DFT results

rVV10 run on K2TeI6 (potassium hexaiodotellurate) [#148] finished: average electron effective mass = 0.55 m0